Calculated properties

Crystal & Symmetry & Method & Formation energy [eV/atom] \\
\hline
Au₃Ba₆Bi & P2₁/m & DFT (r2SCAN) & -0.8 \\
LaRhPtSb2 & P4/nmm & DFT (r2SCAN) & -0.9 \\
Ir₅La₂Rh₂ & R3̄m & DFT (r2SCAN) & -0.5 \\
YbNiSn & Pnma & DFT (r2SCAN) & -0.6 \\
Ga₄Ni₂RuSr & R3̄m & DFT (r2SCAN) & -0.4 \\
Br₄InKRb₂ & P2/m & r2SCAN+rVV10 & -1.6 \\
Ca₃KO₆Rh & R3̄c & DFT (r2SCAN) & -2.2 \\
MnPd12In3 & P4/mmm & DFT (r2SCAN) & -0.4 \\
Al₃IrLa₂ & P6₃/mmc & DFT (r2SCAN) & -0.7 \\
At₂Te₂Th & C2/m & r2SCAN+rVV10 & -1.0 \\
AgMg₂Pd₃ & P3̄m1 & DFT (r2SCAN) & -0.5 \\
N₇SrZr₅ & Cmcm & DFT (r2SCAN) & -1.8 \\